DFT results

We ran RPBE on rescaled r2SCAN geometries on the B-H interstitial pair in hexagonal ruthenium [P63/mmc, no. 194] (separated by 3.49 Å, 1 host atom adjacent to both, 6 Ru around B, 6 Ru around H, 96-site supercell) (remark: not checked against measurements) and found that its binding energy (positive for attraction) is -0.028 eV. When the substitutional Al-Co pair (both on Cu sites) in cubic copper [Fm-3m, no. 225] (supercell of 108 sites, pair distance 4.38 Å, ideal sites 4.37 Å apart, 2 shared host neighbours) is calculated with DFT (r2SCAN) (remark: this method missed its lab check on indium's pairs in Cu and Ag; a lower filling of the d orbitals may be missing), the binding energy (positive for attraction) is 0.007 eV.